Simulation summary

When tetragonal TaO₂ (110)/hexagonal MgB₂ (101̄1) is calculated with r2SCAN+rVV10, the ideal work of separation is 1.89 J m⁻², the minimum atom–atom distance between film and substrate is 1.48 Å and the contact potential V_c is -0.10 eV.

When a NiGe/CdSe (0001) Schottky junction is calculated with r2SCAN meta-GGA, the γ_int is 1.17 J m⁻².

We ran r2SCAN+rVV10 on a bilayer with ZrS₂ on top of MoTe₂ (remark: unreliable, as it has next to no gap) and found that its interlayer binding energy is 15.79 meV Å⁻², its d_int is 3.572 Å and its interfacial dipole is 0.242 eV.

We ran r2SCAN meta-GGA on a-SiO₂/largely crystalline HfO₂ with a dipole layer of mixed oxide, 50% Dy plus 50% Gd, dosed at 3.6×10¹⁴ cations cm⁻² (remark: a learned potential made the glass; this method failed its lab check) and found that its ΔV_th is -0.305 V, its added thickness is 1.305 Å and its energy difference ΔE per cation relative to the parent oxide crystal is -0.076 eV.

We ran r2SCAN meta-GGA on a CuS₂/InGaP₂ (001) Schottky junction and found that its γ_int is -0.56 J m⁻².

We ran r2SCAN+rVV10 with HSE06 band edges on cubic CoAl₂O₄ (111)/rhombohedral MgB₉N (0001) and found that its valence band offset of CoAl₂O₄ with respect to MgB₉N is -1.39 eV and its conduction band offset of CoAl₂O₄ with respect to MgB₉N is 1.35 eV.

We ran r2SCAN+rVV10 on Rh (001) on ZnF₂ (100) and found that its metal–substrate distance is 1.73 Å.

We ran r2SCAN+rVV10 on Pd (001) on NaTaO₃ (001) and found that its metal–substrate distance is 1.93 Å.

When orthorhombic TiP₂S₆ (100)/tetragonal BiOF (001) is calculated with r2SCAN+rVV10 with HSE06 band edges, the valence band offset of TiP₂S₆ with respect to BiOF is 0.34 eV.

When fcc Cu (100)/orthorhombic RuAs₂ (101) is calculated with r2SCAN+rVV10 (remark: this method failed a lab check: work of separation), the ideal work of separation is 2.70 J m⁻².

We ran r2SCAN+rVV10 on the NbS₂/single-layer BiOBr junction and found that its ideal work of separation (unrelaxed) is 0.231 J m⁻², its interlayer spacing at the contact is 3.322 Å, its work function Φ of the contact is 6.280 eV and its vacuum level change (sheet-covered minus bare surface) is -0.128 eV.

When a cubic LaS (100)/orthorhombic perovskite BaTiO₃ (100) Schottky contact is calculated with r2SCAN+rVV10 with HSE06 band edges (remark: this method failed a lab check: a barrier's change between two metals on one substrate), the Schottky barrier height for electrons is 0.18 eV and the Schottky barrier height for holes is 3.34 eV.